w-boron nitride, (11-20) face, film 3.8 angstroms in thickness by HSE06@PBE => electron affinity 3.51 eV [lab value: BN (cubic, F-43m): electron affinity -0.3 eV]
ordered Sn0.5Ge0.5O2 (P-421m), (100) face, film 9.2 angstroms in thickness by DFT-PBEsol => surface energy 1.11 J/m²